Simulation summary

compound  space group  case  theory  remark  result
low-cristobalite SiO2(101) (single-silanol coverage: 4.9 nm⁻²)  -  band of the O-H stretch of OH bonded to Hf and Si (one mode per cell) at the reacting site after the step O-H* + Hf(OEt)4 → O-Hf(OEt)3* + EtOH, 1.6 nm² cell  r2SCAN+rVV10  the product may have lower forms  mean bond length ⟨r⟩ of the stretching bonds 0.969 Å; Cartesian interatomic force constant along the bond 46.1 eV/Å²
gallium nitride (GaN)  -  iridium interstitial, charge +2, spin 1/2, about Cs symmetry, nucleus: Ga with 4 N at 1.95 to 1.97 Å, 3.64 Å from the atom with the most spin  PBEsol on HSE06 geometries  this charge is never the stable one  C_Q(⁶⁹Ga) -6.71 MHz; net unpaired spin inside the atomic Voronoi polyhedron 0.001 electrons
hydroxylated alpha-phase Al2O3 (0001) with 15.3 × 10¹⁴ bridging OH groups per cm²  -  N atom (in C12H29N3Ta; bonded to C and Ta) of the adsorbed product of the step O-H* + Ta(NtBu)(NEt2)3 → O-Ta(NtBu)(NEt2)2* + HNEt2, coverage 0.73 per nm²  PBEsol ΔSCF on r2SCAN+rVV10 geometries  not checked against measurements; the product may have lower forms  core-level N 1s binding-energy shift (relative to N bonded to C and Ta in gaseous Ta(NtBu)(NEt2)3) -1.25 eV
clean Ru(0001)  -  band of the skeletal bend at CH bonded to two C and Ru (the 3rd highest in wavenumber of 3 such; 3 modes per cell) at the reacting site after the step RuCp2 → Ru(C5H5)* + C5H5*, 1.0 nm² cell  rev-vdW-DF2  such values missed their lab check in r2SCAN+rVV10; the product may have lower forms  intensity-weighted mean harmonic frequency 563 1/cm
product complex of the gas-phase ligand exchange Rh(acac)(cod) + SiH3N(CH3)2 → Rh(N(CH3)2)(cod) + SiH3OC(CH3)(CHC(CH3)(O))  -  singlet; acac: acetylacetonate, cod: 1,5-cyclooctadiene  PW6B95-D3(BJ)//ωB97X-D3(BJ)  not checked against measurements  H_rel (298 K, separated reactants as zero) -36.0 kJ mol⁻¹
m-HfO2  -  lutetium replacing hafnium next to niobium replacing hafnium, in its lowest form at each charge  HSE06 hybrid DFT  the supercell may bias an open shell's anisotropy; not checked against measurements  slope of defect formation energy vs. (001) biaxial tensile strain, charge state +1, Fermi level at VBM -22 meV/%; linear coefficient of E_f(ε) for uniaxial stress in the [100] direction, ε > 0 in tension, charge state +1, ε_F at the VBM 1 meV/%
In-Zn-O in the amorphous phase (In:Zn at. ratio 2:1)  -  In atom (neighbours O at 2.02, 2.08, 2.16 and 2.18 Å; H at 1.85 Å; nearest metal In at 3.17 Å; 1.85 Å from the defect) at an O vacancy with one H 3.1 Å away (charge -1; as H on metal; the missing O was bonded to 3 In; the metals nearest to the vacant site are In at 1.5 Å, In at 2.1 Å, In at 2.4 Å, Zn at 2.4 Å and In at 3.6 Å)  r2SCAN meta-GGA  not checked against measurements; a learned potential made the glass; it may ionize in a larger cell; metals trap two of the electrons, and in HSE06 such forms are almost never as stable as charge +1; includes a lasting rearrangement of the glass; without the cell's charged background, about 0.2 eV higher per unit of positive charge; with the core hole its sign may differ  initial-state ΔBE(In 1s) vs. the In mean in the defect-free film 0.01 eV; initial-state contribution to the In 1s binding energy shift, referenced to the same atom with no defect present 0.15 eV
monoclinic Ga2O3  -  indium replacing gallium next to magnesium replacing gallium, charge +1, spin 1, on the Ga site with 6 O at a mean 2.00 Å and the Ga site with 6 O at a mean 2.00 Å, about C1 symmetry, nucleus: In with 6 O at 2.07 to 2.20 Å, part of the defect, 3.66 Å from the atom with the most spin  HSE06 hybrid DFT  the isotropic part lacks core polarization  isotropic hyperfine coupling constant a_iso for ¹¹⁵In -3.58 MHz; ¹¹⁵In anisotropic HF coupling A_aniso (A∥ = A_iso + 2A_aniso) 0.29 MHz
Al(CH3)/Ir(100)  -  1.19 nm² cell  rev-vdW-DF2  -  work function at an adsorbate density of 9.2 nm⁻² 4.96 eV; mean net charge per adsorbate from Bader analysis, coverage 9.2 per nm² 1.37 e; work function at an adsorbate density of 10.1 nm⁻² 4.90 eV; mean net charge per adsorbate from Bader analysis, coverage 10.1 per nm² 1.37 e
In-Zn-O in the amorphous phase (In:Zn at. ratio 1:1)  -  In atom (bonded to 6 O; 3.47 Å from the defect) at interstitial H (charge -1; as a hydroxyl; nearest metals In at 2.6 Å, In at 2.7 Å, In at 3.2 Å, In at 3.2 Å and In at 3.4 Å)  r2SCAN meta-GGA  such values missed their lab check, which had only other elements; a learned potential made the glass; it may ionize in a larger cell; metals trap two of the electrons, and in HSE06 such forms are almost never as stable as charge +1  ¹¹⁵In NMR quadrupolar coupling parameter C_Q -173 MHz; EFG asymmetry parameter η 0.57
4H-SiC  -  beryllium replacing silicon next to an oxygen interstitial, 4H polytype, charge -1, spin 1/2, on the quasi-cubic site of Si, about Cs symmetry, nucleus: Be with 1 O at 1.78 Å and 3 C at 1.82 to 1.92 Å, part of the defect, 2.47 Å from the atom with the most spin  PBEsol on HSE06 geometries  -  A_iso(⁹Be) -1.66 MHz; ⁹Be anisotropic hyperfine parameter b (A∥ = a + 2b) -0.58 MHz; ⁹Be nuclear quadrupolar coupling constant C_Q 1.34 MHz; net unpaired spin inside the atomic Voronoi polyhedron 0.008 electrons
amorphous mixed oxide of indium, gallium and zinc in the atomic proportions 4:1:1  -  In atom (bonded to 6 O; 3.83 Å from the defect) at an O vacancy holding one H (charge +1; as H on metal; the missing O was bonded to 2 In, 1 Ga and 1 Zn; nearest metals Ga at 1.9 Å, In at 2.3 Å, Zn at 2.5 Å, In at 2.7 Å and In at 3.9 Å)  LAK on r2SCAN geometries  such values missed their lab check, which had only other elements; a learned potential made the glass  ¹¹⁵In NMR quadrupolar coupling parameter C_Q 179 MHz
titanium silicide (TiSi2)  Cmcm  diffusion of interstitial nitrogen, in the slowest direction, along [010]  r2SCAN+rVV10 + harmonic transition-state theory on rescaled r2SCAN geometries and vibrations  not checked against measurements; an unconverged hop may be higher  base-10 logarithm of the diffusivity D (m²/s) at 100 °C -25.9; base-10 logarithm of the diffusivity D (m²/s) at 400 °C -16.9; base-10 logarithm of the diffusivity D (m²/s) at 800 °C -12.8; diffusion E_a (local Arrhenius slope, 400 °C) 1.49 eV; log₁₀ of the diffusivity prefactor in m²/s at 400 °C -5.8
reaction SiH3N(CH3)2* → N(CH3)2* + SiH3* on Ni-terminated δ-Ni2Si(100) (axes b < a < c) precovered with 3.8 N(CH3)2 per nm²  -  1.05 nm² cell  rev-vdW-DF2  the barrier may be too high, as the path starts above the reactants' lowest state; the layer rearranges into a higher form than its reference, and a lower one may exist  TS N···Si distance (bond cleavage) 2.11 Å; rigid-slab imaginary frequency at the first-order saddle point, given as a positive number 187 1/cm; net QTAIM charge on the adsorbate in the transition state -0.17 e; ΔZPE‡ (forward) 0.05 eV
N dangling bond (backed by two Si) with added F near the interface of Si3N4 on the polar faces of Al0.25Ga0.75N  -  4.6 Å into the amorphous Si3N4 from interface 2, the N face, (000-1), of Al0.25Ga0.75N against Si3N4  r2SCAN meta-GGA  one site in one model; a lower structure may be missing; the passivant doesn't stay bonded at the defect; the defect moves or rebonds away from this site; a nearby site is lower; a lower state of another sort isn't counted; the same calculation in HSE06 missed its lab check  0/-1 trap level above the Al0.25Ga0.75N valence band edge 1.23 eV
a single Sb adatom on Re(0001)  -  -  r2SCAN+rVV10  this method missed its lab check on barriers  lowest hopping diffusion barrier 0.145 eV